First-principles data

Within DFT-r2SCAN, orthorhombic calcium hafnium oxide [Pnma] is found to have a r2SCAN-calculated ε_inf of 4.08. Ca₂HfTiO₆ [R3] was studied in DFT-r2SCAN, where its r2SCAN-calculated ε_inf equals 4.61.